DFT results

Task: estimate the r2SCAN result for Ti6Al2As (titanium aluminum arsenide) [P-62m, no. 189].
Answer: density of states within about 0.2 eV of the Fermi level 0.734 states/eV per atom

Task: estimate the HSE06 result for LuIn2Te2S2 [Cm].
Answer: density of states within about 0.2 eV of the Fermi level 0.259 states/eV per atom

Q: What does optB88-vdW give for ZrSe [P4/nmm]?
A: The density of states within about 0.2 eV of the Fermi level is 0.630 states/eV per atom.

Task: estimate the r2SCAN+rVV10 result for Co7Ag [Fm-3m] (on the lattice of Co7Cu).
Answer: density of states within about 0.2 eV of the Fermi level 0.946 states/eV per atom, spin polarisation near the Fermi level -74.11 % and largest spin moment on one atom 1.897 μB

Q: What does r2SCAN give for the Zr-Sc-Ag compound ZrScAg8 [P4/m, no. 83]?
A: The density of states within about 0.2 eV of the Fermi level is 0.231 states/eV per atom.

Task: estimate the optB88-vdW result for the Mn-Os-Al compound MnOsAl [P4/nmm, no. 129] (-1% uniaxial strain parallel to [100]).
Answer: density of states within about 0.2 eV of the Fermi level 0.874 states/eV per atom

Q: What does PBEsol give for TaZr2MoP4 (tantalum zirconium molybdenum phosphide) [Pmm2, no. 25] (same cell size and shape as TaNb2MoP4)?
A: The density of states within about 0.2 eV of the Fermi level is 0.623 states/eV per atom.

Q: What does vdW-DF give for Ge5C [P3m1]?
A: The density of states within about 0.2 eV of the Fermi level is 0.110 states/eV per atom.

Q: What does HSE06 give for Mg2PdH4 [I4/mmm]?
A: The density of states within about 0.2 eV of the Fermi level is 0.087 states/eV per atom.

Task: estimate the LDA result for antiperovskite Co3InN (same cell size and shape as Co3PdN).
Answer: density of states within about 0.2 eV of the Fermi level 0.796 states/eV per atom, spin polarisation near the Fermi level -26.37 % and largest spin moment on one atom 0.741 μB

Task: estimate the rMS-RPBEl result for the Y-Sc-Pt compound YScPt [P4/nmm, no. 129].
Answer: density of states within about 0.2 eV of the Fermi level 1.700 states/eV per atom

Task: estimate the MS1 result for BaAl [Cmcm] (remark: doubtful: it relaxed to a cell whose proportions differ from the given one's by over 8%).
Answer: density of states within about 0.2 eV of the Fermi level 1.068 states/eV per atom and mean Fermi velocity 2.335 10⁵ m/s

Q: What does WC give for the W-Mo-Sn compound WMoSn [I4/mmm, no. 139] (-1% biaxial strain parallel to (001))?
A: The density of states within about 0.2 eV of the Fermi level is 0.339 states/eV per atom.

Task: estimate the HISS result for Ru2CoAl3 [P4/mmm].
Answer: density of states within about 0.2 eV of the Fermi level 0.318 states/eV per atom

Task: estimate the HISS+SOC result for Y4GaPS2 [P2/m, no. 10].
Answer: density of states within about 0.2 eV of the Fermi level 0.164 states/eV per atom

Task: estimate the HSE06 result for the Ta-W-Mo compound TaW2Mo3 [P4/mmm, no. 123].
Answer: density of states within about 0.2 eV of the Fermi level 0.380 states/eV per atom, shear modulus (Hill average) 139.4 GPa, Young's modulus (Hill average) 360.4 GPa, elastic constant C11 533.4 GPa, elastic constant C12 172.8 GPa and elastic constant C13 170.6 GPa

Q: What does HISS give for Zr2HfN3 (zirconium hafnium nitride) [Immm, no. 71]?
A: The density of states within about 0.2 eV of the Fermi level is 0.263 states/eV per atom.

Q: What does r2SCAN+SOC give for TaWNb [Amm2]?
A: The density of states within about 0.2 eV of the Fermi level is 0.950 states/eV per atom.

Task: estimate the HSE06 result for Na3HgF6 (sodium mercury fluoride) [R3, no. 146] (external pressure of 16 GPa) (remark: doubtful: the average over energy may be far from the value at the Fermi level itself, and can even change the other way).
Answer: density of states within about 0.2 eV of the Fermi level 0.768 states/eV per atom

Task: estimate the HSE06 result for TiPd5Sb (titanium palladium antimonide) [P4/mmm, no. 123].
Answer: density of states within about 0.2 eV of the Fermi level 0.261 states/eV per atom

Q: What does MS-B86bl give for In3P2As [P-3m1, no. 164] (+0.5% uniaxial strain parallel to [0001])?
A: The density of states within about 0.2 eV of the Fermi level is 0.456 states/eV per atom.

Task: estimate the LDA result for the Zr-V-W compound ZrVW2 [P4/mmm, no. 123].
Answer: density of states within about 0.2 eV of the Fermi level 1.142 states/eV per atom and mean Fermi velocity 4.371 10⁵ m/s

Task: estimate the GW (G0W0@PBEsol) result for Ta2VMo [Fm-3m].
Answer: density of states within about 0.2 eV of the Fermi level 1.235 states/eV per atom and mean Fermi velocity 5.015 10⁵ m/s

Q: What does SCAN give for Ba2IrPtO6 (barium iridium platinum oxide) [Fm-3m, no. 225] (remark: not the ground state)?
A: The density of states within about 0.2 eV of the Fermi level is 1.204 states/eV per atom.